r²SCAN run on Cu4InGa3O8 (space group P2/m) finished: calculated width of the largest electronic gap close to EF = 1.048 eV, calculated gap between the highest occupied and lowest unoccupied levels = 1.048 eV
GGA-PBE run on Sb₄AsTe₄Br, neutral tellurium vacancy (VTe) (site 2 of 4) in a sheet, supercell of 20 atoms finished: total magnetization of the cell = 0.001 Bohr magnetons, largest single-site spin moment (m_max) = 0.000 Bohr magnetons